Calculated properties

KLiBr2 [Fd-3m] by the Bethe-Salpeter equation (on r2SCAN's bands) => binding energy of the lowest singlet exciton by the Bethe-Salpeter equation 0.703 eV, height of the first bright exciton above the lowest singlet 0.000 meV, separation of the lowest singlet from the first that isn't dark 0.000 meV, total oscillator strength of the first bright exciton 9.29 per nm³, best-polarised oscillator strength of the first bright exciton 9.3 per nm³, height of the lowest singlet exciton above the lowest triplet 116.5 meV
MnAlB [Cmcm] by GGA-PBE => energy of formation -0.32 eV per atom